First-principles data

Calculations on the (100) surface of beta-Sn-type InSb (thickness t = 8.7 Å) with PW91 yield a vacuum work function of 4.34 eV. As measured, InSb (F-43m) has a work function of 4.77 eV (300 K, photoelectric emission).
Calculations on a (10-10) thin film of Ta2NbN3 (roughly 9 angstroms thick, using the ordered phase's crystallographic axes) with DFT-LDA yield a density of electronic states g(E) within roughly 0.2 eV on either side of the Fermi level of 0.520 states/eV per atom.